Computed values

ruthenium monosilicide (space group Pm-3m, No. 221) (under uniaxial tension along [111], all other stress components relaxed) was studied in DFT (r2SCAN) (remark: past the first instability in r2SCAN), where its bond distance r_Ru–Si (bond with the largest elongation, ε_tensile = 10%) equals 2.775 Å, its bond distance r_Ru–Si (bond with the largest elongation, ε_tensile = 12.5%) equals 2.838 Å, its bond distance r_Ru–Si (bond with the largest elongation, ε_tensile = 15%) equals 2.901 Å, its bond distance r_Ru–Si (bond with the largest elongation, ε_tensile = 17.5%) equals 2.964 Å, its bond distance r_Ru–Si (bond with the largest elongation, ε_tensile = 20%) equals 3.027 Å and its bond distance r_Ru–Si (bond with the largest elongation, ε_tensile = 22.5%) equals 3.091 Å.